compound & symmetry & case & method & remark & ΔEf [eV] \\
\hline
Sn₃Si₅C₂Ge₆ & No. 1 & neutral carbon monovacancy (V(C)) (next to 4 Si), 32-atom cell, from the pure elements & LAK & doubtful: it includes the strain energy of another functional's geometry & 0.1 \\
La3RhAl3Ge2 & P31m & neutral Al-on-Ge antisite, 27-atom cell, from the pure elements & BEEF-vdW & doubtful: it includes the strain energy of another functional's geometry & 1.0 \\
ScCo4Al3 & P4/mmm & neutral Al vacancy (site 3 of 3), 32-atom cell, from the pure elements & MS1 & doubtful: it includes the strain energy of another functional's geometry & 3.8 \\
Ba₂MgP₂ & No. 72 & neutral lithium in an interstitial position (Liᵢ), 30-atom cell, from the pure elements & hybrid DFT (HSE06) & doubtful: it includes the strain energy of another functional's geometry & 0.7 \\
SnSi₅C₄Ge₂ & No. 25 & neutral carbon monovacancy (V(C)) (site 1 of 4), 48-atom cell, from the pure elements & DFT (r2SCAN) & - & -0.5 \\
hexagonal Cu₃P & - & neutral copper monovacancy (V(Cu)) (site 3 of 4), 24-atom cell, P-rich & DFT (LDA) & doubtful: it includes the strain energy of another functional's geometry & 0.4 \\
CdHg₆Te₇ & No. 1 & neutral mercury monovacancy (V(Hg)) (site 2 of 6), 28-atom cell, from the pure elements & hybrid DFT (HSE06) & doubtful: it includes the strain energy of another functional's geometry & 1.8 \\
SrCu & No. 62 & neutral copper monovacancy (V(Cu)) (site 1 of 2), 32-atom cell, Cu-rich & BEEF-vdW & doubtful: it includes the strain energy of another functional's geometry & 0.4 \\
ScInGaN₃ & No. 8 & neutral interstitial gallium (Gaᵢ), 36-atom cell, from the pure elements & PET-OMat-S (machine-learned potential) & - & 3.7 \\
Cu₄Ga₃AlO₈ & No. 10 & neutral gallium monovacancy (V(Ga)) (site 1 of 3), 32-atom cell, from the pure elements & r2SCAN+D3(BJ) & - & 7.3 \\
Mg₃Pb₅S₈ & No. 38 & neutral sulfur monovacancy (V(S)) (site 2 of 6), 32-atom cell, from the pure elements & PET-OMAD-S (machine-learned potential) & - & 2.8 \\
Ta₃Nb₄Fe & No. 123 & neutral iron monovacancy (V(Fe)), 32-atom cell, from the pure elements & r2SCAN+rVV10 & doubtful: it includes the strain energy of another functional's geometry & 2.1 \\
Mg₃MnN₃ & No. 63 & neutral nitrogen monovacancy (V(N)) (5-fold site), 28-atom cell, from the pure elements & MACE-MPA-0 (machine-learned potential) & - & 2.0 \\
VFe₁₄Ir & No. 65 & neutral antisite vanadium on the iron sublattice (site 2 of 6), 32-atom cell, from the pure elements & DFT (r2SCAN) & doubtful & -0.4 \\
SrLaRu₂Ge₂ & No. 99 & neutral antisite ruthenium on the lanthanum sublattice (Ru(La)), 24-atom cell, from the pure elements & PET-OMat-S (machine-learned potential) & - & 3.7 \\
Cs₃RbS₂ & No. 115 & neutral cesium monovacancy (V(Cs)) (site 3 of 3), 24-atom cell, from the pure elements & DFT (r2SCAN) & - & 2.9 \\